Cu (Fm-3m), Ag-S pair (Ag on Cu's site and S on Cu's site), 108-site supercell by PBEsol on rescaled r2SCAN geometries (remark: the same calculation in r2SCAN missed its lab check on indium's pairs in Cu and Ag) => binding energy Eb in the most energetically favorable arrangement identified (positive values indicate attraction) 0.019 eV
cobalt (Fm-3m), Mn_Co + C_i defect complex, 108-site supercell, pair separation 3.06 Å, 3 common host neighbors, C coordinated by 6 Co by PBEsol on rescaled r2SCAN geometries (remark: not checked against measurements) => binding energy (positive for attraction) 0.048 eV